Calculated properties

Within r2SCAN+rVV10, the reaction Ca-O + H2O → Ca-OH + H-O of one molecule with one Ca-O bond in amorphous CaMgSi2O6 (at one 2.36 Å bond picked as typical, with the attacked Ca bonded to 6 O, and the leaving O to 1 Si, 1 Mg and 1 Ca at angles of 104° and 129° to the bond, in the product) (remark: a learned potential made the glass; other bonds change too; the attacked bond doesn't fully break) is found to have a net charge on the attacked Ca by Bader partitioning of 1.63 e, a QTAIM charge of the leaving O atom of -1.53 e, a Bader charge of the oxygen from the molecule of -1.46 e and a QTAIM charge of the transferred H atom of 0.67 e.